Simulation summary

Calculations on an undercoordinated C site (three Si neighbors, one dangling bond) to which H has been added near the boundary between SiO2 and 4H-SiC(11-20) (interface 2, 0.9 Å inside the 4H-SiC) with HSE06 hybrid DFT (remark: one site in one model; shallow levels aren't counted; a lower structure may be missing) yield a stable charge across the gap of 4H-SiC of 0.00 e.